First-principles data

crystal & symmetry & method & field gradient Vzz (Ga) [×10²¹ V/m²] & field gradient's asymmetry (Ga) & quadrupole coupling size (Ga) [MHz] & highest NQR line (Ga) [MHz] \\
\hline
Ca$_2$GaSn$_2$ & C2/m, No. 12 & r²SCAN & 1.45 & 0.69 & 5.98 & 3.22 \\